Calculated properties

TaNBr2* → TaBr2* + N* on ε-TaN(10-11) (N-terminated) was studied in harmonic transition-state theory on optB88-vdW//rev-vdW-DF2 (remark: the same calculation in rev-vdW-DF2 missed its lab check on barriers; the saddle has no imaginary mode on a rigid slab), where its log10 of the forward rate constant in s⁻¹ at 200 °C equals -3.9, its log10 of the forward rate constant in s⁻¹ at 300 °C equals -0.9, its log10 of the forward rate constant in s⁻¹ at 400 °C equals 1.2 and its base-10 logarithm of the per-site reverse rate constant in s⁻¹ at 300 °C and unit coverages equals 9.4.
A random distribution of aluminum vacancies in orthorhombic Cu3Al (space group Pmmn) (6.2 per 100 lattice sites, or 25% of the Al sites) was studied in r2SCAN on PBEsol geometries, where its approximate Al share of the projected DOS at the Fermi level equals 8 % and its approximate Cu share of the projected DOS at the Fermi level equals 92 %.